crystal; space group; case; theory; remark; result
wurtzite-type GaN with scandium substituted on 8.33% of the cation sites; -; film orientation (0001), +1% biaxial strain, single quasi-random Ga44Sc4N48 supercell, lowest unconstrained path located for switching 48 formula units; HSE06 on r²SCAN+rVV10 geometries; not checked against measurements; switching barrier 99.7 meV per formula unit
the reaction MoOI2* → MoOI* + I* on Si-terminated hexagonal MoSi2(10-11); -; -; harmonic transition-state theory on optB88-vdW//rev-vdW-DF2; "the same calculation in rev-vdW-DF2 missed its lab check on barriers; the surface itself rearranges; the barrier may be too low, as DFT didn't follow the whole path"; log10 of the backward rate constant in s⁻¹ (300 °C, per site at unit coverages) 5.6
bare (111)-oriented Cu; -; "band of the skeletal bend at CH bonded to two C (mixed with the skeletal bend at CH bonded to two C and Cu; skeletal bend at C bonded to two C and N; the highest in wavenumber of 5 such; one mode per cell) at the reacting site after the step aniline → NHPh* + H* (aniline dissociates at a bond to H), cell area 0.9 nm²"; r²SCAN+rVV10; "such values missed their lab check in r2SCAN+rVV10; the product may have lower forms"; "harmonic wavenumber 1005 cm-1; harmonic wavenumber with D in place of H 961 cm-1"
gas-phase dissociative ionization e⁻ + CoMe(CO)2 → CoMe(CO) + CO⁺ + 2 e⁻; -; -; r²SCAN-D4//ωB97X-D3(BJ); not checked against measurements; thermochemical threshold energy at 0 K 15.05 eV
hexagonal cadmium selenide; -; O in an interstitial position (O_i); DD-RSH-CAM; "a lower state may be missing; this method missed its lab check"; "highest stable charge 1 e; lowest stable charge 0.00 e"
aqueous cleavage of the Ga-O bond of Ga(OH)2(H2O)-OZn(OH)(H2O)2 (a cluster model of an oxide of In, Ga, Zn or Sn, such as IGZO or ITO) by HF2⁻; -; 1 M etchant, 3 more waters treated explicitly, bond from the metal to the incoming group forms first; PBE0-D3(BJ)/SMD//B3LYP-D4; "this method missed its lab check; includes the metal's uptake of water; the metal may hold too few waters; forms with a further bridge, which can be much lower, were left out"; "Gibbs energy of the reactant complex relative to the separated reactants (25 °C) -18.7 kJ/mol; Gibbs energy of the first transition state relative to the separated reactants (Ga-F forms, 25 °C) 3.2 kJ/mol; Gibbs energy of the intermediate relative to the separated reactants (with the bond whole and a new group other than water on the metal, 25 °C) -18.0 kJ/mol; Gibbs energy of the second transition state relative to the separated reactants (Ga-O breaks, 25 °C) 5.8 kJ/mol; Gibbs energy of the product complex relative to the separated reactants (25 °C) -13.1 kJ/mol"
monoclinic HfO2(010) sandwiched between TiN(001) electrodes; -; "added O atom (bonded to 2 Hf at 2.02 to 2.10 Å and 1 Ti at 2.07 Å; 2.1 Å into the monoclinic HfO2(010) from the electrode's outer plane) at interstitial O (2.1 Å into the monoclinic HfO2(010) from the electrode's outer plane) in a stack"; PBEsol ΔSCF on r²SCAN geometries; "atoms' shifts narrowly missed their lab check; one small model of the interface; the stack has a lower, rebuilt form; includes a wider rearrangement of the stack; atoms move off their sites; the shift's zero is unsure by a few tenths of an eV"; "core-level O 1s binding-energy shift (relative to the mean line 3 to 5.5 Å from the metal in the monoclinic HfO2(010) without the defect) -0.72 eV; initial-state part of the O 1s shift (relative to the mean line 3 to 5.5 Å from the metal in the monoclinic HfO2(010) without the defect) -0.47 eV; final-state (screening) part of the O 1s shift (relative to the mean line 3 to 5.5 Å from the metal in the monoclinic HfO2(010) without the defect) -0.25 eV"
amorphous ternary oxide containing indium and gallium in a mole ratio of 1 to 1; -; "O atom (bonded to 2 In and 1 Ga; 2.91 Å from the defect) at an O vacancy holding one H (charge +1; as H on metal; the missing O was bonded to 3 In and 1 Ga; nearest metals Ga at 1.9 Å, In at 2.2 Å, In at 2.5 Å, In at 2.8 Å and In at 3.2 Å)"; LAK on r²SCAN geometries; "such values missed their lab check; a learned potential made the glass"; quadrupole coupling C_Q of ¹⁷O 4.99 MHz
the reaction SiH2* → SiH* + H* on Co/Si-terminated CoSi(100) precovered with 12.8 Si per nm²; -; 1.17 nm² cell; optB88-vdW//rev-vdW-DF2; "not checked against measurements; the surface itself rearranges; the layer rearranges into a higher form than its reference, and a lower one may exist"; reaction energy (each species adsorbed separately) 0.38 eV
a-InGaZnO (In:Ga:Zn = 10:1:1); -; "O atom (bonded to 3 In and 1 Ga; 2.83 Å from the defect) (the higher in shift of 2 such) at an O vacancy holding one H (charge +1; as H on metal; the missing O was bonded to 4 In; nearest metals In at 2.0 Å, In at 2.3 Å, In at 2.6 Å, In at 2.7 Å and Ga at 3.4 Å)"; r²SCAN; "not checked against measurements; a learned potential made the glass; without the cell's charged background, about 0.2 eV higher per unit of positive charge; with the core hole its sign may differ"; "initial-state O 1s binding-energy shift (relative to its element's mean in the defect-free film) 0.34 eV; initial-state O 1s binding-energy shift (relative to the same atom without the defect) 0.10 eV"
CoSi2(111) (bare, Si-Co-Si termination); -; "Cl atom (bonded to Hf, and to Si of the surface; one of 2 alike) of intact adsorbed HfCl4, θ = 0.91 nm⁻²"; r²SCAN ΔSCF on r²SCAN+rVV10 geometries; "not checked against measurements; at best metastable, as a reacted form is lower"; "core-level Cl 2p3/2 binding-energy shift (relative to Cl bonded to Hf in gaseous HfCl4, after adding the adsorbate-free surface's work function) -2.05 eV; initial-state part of the Cl 2p3/2 shift (relative to Cl bonded to Hf in gaseous HfCl4, after adding the adsorbate-free surface's work function) 0.65 eV; final-state (screening) part of the Cl 2p3/2 shift (relative to Cl bonded to Hf in gaseous HfCl4, after adding the adsorbate-free surface's work function) -2.70 eV"
gas-phase reaction LaFCl2⁻ → LaFCl⁻ + Cl; -; -; ωB97M-V//ωB97X-D3(BJ); not checked against measurements; dissociation energy at 0 K 5.39 eV
a-InGaZnO4 (low density, 5.24 g/cc); -; O atom (bonded to 1 In, 1 Ga and 1 Zn at 1.87 to 2.12 Å), pristine structure from quench run 1; r²SCAN; "such values missed their lab check; a learned potential made the glass"; "quadrupole coupling C_Q of ¹⁷O 4.73 MHz; field-gradient asymmetry η 0.15"
4H-SiC; P63mc; Ti on Si's site next to a vacancy of C, 4H polytype, charge +1, spin 1/2, on the hexagonal site of C and the quasi-cubic site of Si, about Cs symmetry, nucleus: Si with 3 C at 1.85 to 1.88 Å, 3.0 Å from the atom with the most spin, mean of 2 alike; PBEsol on HSE06 geometries; the isotropic part lacks core polarization; "isotropic ²⁹Si hyperfine coupling a -24.4 MHz; axial ²⁹Si hyperfine coupling b (A∥ = a + 2b) -6.46 MHz"
oxygen vacancy near the a-HfO2/a-Al2O3 interface; -; layer: amorphous HfO2, distance from interface 2: 5.2 Å, bonded atoms: 4 Hf; HSE; "one site in one model; this method missed its lab check"; isotropic Hf-177 hyperfine coupling of the atom with the most spin (charge state +1) 132.1 MHz
alpha-quartz SiO2; P3221; vanadium (V, which isn't a vacancy) on Si's site, in its lowest form at each charge; r²SCAN; "the supercell may bias an open shell's anisotropy; not checked against measurements"; "lowest principal value of the elastic dipole (positive if it expands the crystal) (charge -1, Fermi level at the valence band top) 0.9 eV; middle principal value of the elastic dipole (positive if it expands the crystal) (charge -1, Fermi level at the valence band top) 2.8 eV; highest principal value of the elastic dipole (positive if it expands the crystal) (charge -1, Fermi level at the valence band top) 6.7 eV"
TiO2 (anatase, 24 f.u.) with 2 of the Ti sites occupied by La and 1 of the O sites vacant; -; lowest arrangement found, stress-free, space group Pmm2, the ideal anatase cell's axes a ≤ b, single domain at 0 K and fixed strain; LDA; "the same calculation in r2SCAN+rVV10 missed its lab check; the anatase cell is partly reconstructed; the cell is polar, so this may be a frozen ferroelectric's response"; "mean static permittivity 43.9; static permittivity along a 54.0; static permittivity along b 51.9; static permittivity along c 25.8"
monoclinic hafnia; -; substitutional La impurity at the Hf site (La_Hf), spin-polarized, total moment 1 μB at charge state 0 and 0 μB at charge state -1; r²SCAN; -; "mass-weighted displacement ΔQ between the charge states (0/-1) 3.23 amu^½ Å; largest displacement of an atom between the charge states (0/-1) 0.20 Å"
the aqueous cleavage of the Si-N bond of Si(NH2)F2-NHSiH3 (a cluster model of silicon nitride) by H3PO4; -; 3 further explicit waters, etchant at 1 mol/L, an alternative to the lowest path found, associative path; LC-ωPBE-D3(BJ)/SMD//B3LYP-D4; "this method missed its lab check; the vibrations don't confirm a saddle; ωB97M-V's Si-N barriers are far below those from measured etch rates"; Gibbs energy barrier at 25 °C (largest rise from the reactants or any minimum reached first) 45.8 kJ/mol
hydrolytic splitting of the silicon–oxygen bond of Si(CH3)3-OSi(CH3)3 with water as solvent; -; neat H₂O, direct path not via an adduct, 3 added explicit H₂O; LC-ωPBE-D3(BJ)/SMD//B3LYP-D4; this method missed its lab check; "Gibbs energy barrier at 25 °C (largest rise from the reactants or any minimum reached first) 164.0 kJ/mol; log10 of the Eyring rate per bond in s⁻¹ (25 °C, in pure water) -15.9"
gas-phase dissociative electron attachment e⁻ + Mo(NtBu)F2 → Mo(NtBu)F⁻ + F; -; -; ωB97M-V//ωB97X-D3(BJ); not checked against measurements; thermochemical threshold energy at 0 K 4.15 eV
the reaction Al(CH3CH(CH2)CH3)I* → Al(CH3CH(CH2)CH3)* + I* on Al-terminated θ-CuAl2(001); -; -; rev-vdW-DF2; this method missed its lab check; activation barrier from the adsorbed reactant 0.28 eV
amorphous HfO2 on amorphous In3GaZn2O8; -; "O atom (bonded to 1 Ga at 1.90 Å, 1 In at 2.13 Å and 1 Hf at 2.17 Å; 3.6 Å from the defect's centre; 1.9 Å into the amorphous In3GaZn2O8 from the interface) at N on O's site with added H (charge +2; 1.6 Å into the amorphous In3GaZn2O8 from the interface) in a stack"; r²SCAN ΔSCF on HSE06 geometries; "atoms' shifts narrowly missed their lab check; one small model of the interface; includes a wider rearrangement of the stack; a lower structure may be missing"; core-level O 1s binding-energy shift (relative to the mean line inside the amorphous In3GaZn2O8 without the defect) -0.16 eV
cubic boron nitride; -; substitutional O impurity at the N site (O_N); r²SCAN; -; Bader charge of the O atom (defect charge +1) -1.57 e